Calculated properties

| compound | case | functional | remark | E_B(Hf 4f7/2) (adsorbate-free surface E_vac = 0, calibrated to one experimental line) [eV] |
|---|---|---|---|---|
| hydroxylated m-HfO2(-111) with terminal and bridging OH coverages of 2.3 and 2.3 nm⁻² | surface Hf atom (bonded to 5 O, and to O of the adsorbate; 1.5 Å below the adsorbate-free surface's top heavy atom) beside intact adsorbed HCHO, coverage 0.76 per nm² | HSE06 ΔSCF on r2SCAN+rVV10 geometries | its lab check passed, but had no case like this; its calibration, in a metal, may not carry over; a bond of the surface opens; less sure for a transition metal in a compound | 21.21 |